* ordered Hg0.5Zn0.5S0.5Se0.5 in No. 160: HSE06@PBE computed electronic band gap 1.22 eV